Simulation summary

Task: estimate the PBEsol ΔSCF on r2SCAN+rVV10 geometries result for a C atom (bonded to O and W; C-O 1.21 Å, C-W 1.95 Å; one of 2 alike) of intact adsorbed W(CO)6 on clean (10$\bar{1}$0)-oriented AlN surface (surface concentration Γ = 1.08 nm⁻²) (remark: its lab check passed, but had no case like this; at best metastable, as a reacted form is lower; a bond of the surface opens; less sure, as electrons probably drifted into a level that the hole pulls down).
Answer: C 1s binding energy (referenced to the vacuum level of the adsorbate-free surface, calibrated to one measured line) 290.71 eV

Q: What does HSE06 ΔSCF on r2SCAN+rVV10 geometries give for a C atom (in C10H24N3W; bonded to N and 3 C; one of 2 alike) of the adsorbed product of the step O-H* + W(NtBu)2(NMe2)2 → O-W(NtBu)2(NMe2)* + HNMe2 on α-Al$_2$O$_3$ (0001) (hydroxylated, bridging OH: 15.3 nm⁻²) (surface concentration Γ = 0.73 nm⁻²) (remark: its lab check passed, but had no case like this; the product may have lower forms)?
A: The C 1s binding energy (referenced to the vacuum level of the adsorbate-free surface, calibrated to one measured line) is 289.77 eV.